Simulation summary

Q: What does r2SCAN+U give for manganese oxide (Mn5O6) (space group C2/m)?
A: The theoretical density is 4.91 g/cc and the energy above the lowest-energy combination of other phases is 40 meV per atom.

Q: What does r2SCAN+D4 give for NO2I (space group P4bm)?
A: The theoretical density is 2.92 g/cc and the energy above the lowest-energy combination of other phases is 173 meV per atom.

Task: estimate the DFT-r2SCAN result for MgCrO4 (magnesium chromate) (space group Cmcm).
Answer: theoretical density 3.22 g/cc, energy above the lowest-energy combination of other phases -82 meV per atom and E_coh per atom 5.04 eV atom⁻¹

Task: estimate the DFT-r2SCAN result for barium strontium zirconium oxide (Ba2SrZr2O7) (space group Cmc21).
Answer: theoretical density 5.78 g/cc, energy above the lowest-energy combination of other phases 35 meV per atom and E_coh per atom 6.55 eV atom⁻¹

Q: What does DFT-PBE give for lithium magnesium iodide (Li2MgI4) (space group Fd-3m)?
A: The theoretical density is 3.89 g/cc, the energy above the lowest-energy combination of other phases is 50 meV per atom and the E_coh per atom is 2.54 eV atom⁻¹.

Task: estimate the r2SCAN+rVV10 result for ScSO4Br (space group Pnma).
Answer: theoretical density 3.18 g/cc, energy above the lowest-energy combination of other phases 13 meV per atom and E_coh per atom 5.09 eV atom⁻¹

Q: What does DFT-PBE give for SrHfO3 (strontium hafnate) (space group R-3c)?
A: The theoretical density is 7.45 g/cc, the energy above the lowest-energy combination of other phases is 5 meV per atom and the E_coh per atom is 6.80 eV atom⁻¹.
As measured, SrHfO3 (orthorhombic perovskite, Pnma) has a density of 7.6 g/cm³.

Q: What does DFT-r2SCAN give for ε-Ag2V4O11 (space group C2/m)?
A: The theoretical density is 4.73 g/cc, the energy above the lowest-energy combination of other phases is 24 meV per atom and the E_coh per atom is 5.37 eV atom⁻¹.

Q: What does DFT-r2SCAN give for Na2C2 (sodium carbide) (space group P63/mmc)?
A: The theoretical density is 1.78 g/cc and the energy above the lowest-energy combination of other phases is 224 meV per atom.
In experiments on Na2C2 (I41/acd), the density is 1.6 g/cm³ (X-ray).

Task: estimate the DFT-r2SCAN result for intermetallic EuCdSn (space group P63mc).
Answer: theoretical density 7.67 g/cc, E_coh per atom 2.82 eV atom⁻¹ and total density of states (TDOS) at EF 0.14 per eV per atom

Q: What does DFT-PBE give for cubic antiperovskite BiSr3N?
A: The theoretical density is 5.58 g/cc and the E_coh per atom is 3.40 eV atom⁻¹.

Q: What does DFT-r2SCAN give for intermetallic CaPt2Cd (space group I4/mmm)?
A: The theoretical density is 12.21 g/cc, the energy above the lowest-energy combination of other phases is 155 meV per atom, the E_coh per atom is 4.28 eV atom⁻¹ and the total density of states (TDOS) at EF is 0.25 per eV per atom.

Task: estimate the r2SCAN+rVV10 result for rubidium silver sulfide (RbAgS) (space group Pnma).
Answer: theoretical density 3.66 g/cc, energy above the lowest-energy combination of other phases 16 meV per atom and E_coh per atom 3.12 eV atom⁻¹

Task: estimate the DFT-r2SCAN result for NaCd2F5 (space group C2/c).
Answer: theoretical density 5.00 g/cc, energy above the lowest-energy combination of other phases 51 meV per atom and E_coh per atom 3.51 eV atom⁻¹

Q: What does r2SCAN+rVV10 give for KOH·3H2O (space group Cmm2)?
A: The theoretical density is 1.97 g/cc, the energy above the lowest-energy combination of other phases is 38 meV per atom and the E_coh per atom is 3.56 eV atom⁻¹.

Task: estimate the DFT-r2SCAN result for CoBeP (space group Pnma).
Answer: theoretical density 5.11 g/cc, E_coh per atom 4.07 eV atom⁻¹ and total density of states (TDOS) at EF 0.37 per eV per atom

Q: What does DFT-r2SCAN give for intermetallic Hf2NiZn (space group Fm-3m)?
A: The theoretical density is 11.85 g/cc, the energy above the lowest-energy combination of other phases is 119 meV per atom, the E_coh per atom is 4.97 eV atom⁻¹ and the total density of states (TDOS) at EF is 0.46 per eV per atom.

Task: estimate the DFT-r2SCAN result for intermetallic KNaCuAu3 (space group R3m).
Answer: theoretical density 9.91 g/cc, E_coh per atom 2.92 eV atom⁻¹ and total density of states (TDOS) at EF 0.25 per eV per atom

Task: estimate the DFT-r2SCAN result for BaCaCO3F2 (space group P63/mmc).
Answer: theoretical density 4.25 g/cc, energy above the lowest-energy combination of other phases 37 meV per atom and E_coh per atom 5.84 eV atom⁻¹

Q: What does DFT-r2SCAN give for Na5Li (space group P-62m)?
A: The theoretical density is 0.97 g/cc, the E_coh per atom is 1.14 eV atom⁻¹ and the total density of states (TDOS) at EF is 0.46 per eV per atom.

Q: What does DFT-r2SCAN give for RbCuZnS2 (space group I4/m)?
A: The theoretical density is 4.06 g/cc, the energy above the lowest-energy combination of other phases is 68 meV per atom and the E_coh per atom is 3.27 eV atom⁻¹.
Experimentally, RbCuZnS2 (tetragonal, I4/mmm) has a density of 4.34 g/cm³ (X-ray density).

Task: estimate the DFT-r2SCAN result for gadolinium cobalt nickel boride (GdCo3NiB4) (space group Pmn21).
Answer: theoretical density 8.23 g/cc, energy above the lowest-energy combination of other phases 34 meV per atom, E_coh per atom 5.69 eV atom⁻¹ and total density of states (TDOS) at EF 0.26 per eV per atom

Task: estimate the r2SCAN+U result for lead manganese fluoride (PbMnF6) (space group Fm-3m).
Answer: theoretical density 4.39 g/cc

Q: What does DFT-r2SCAN give for KB2PO6 (space group Cc)?
A: The theoretical density is 2.93 g/cc and the E_coh per atom is 5.85 eV atom⁻¹.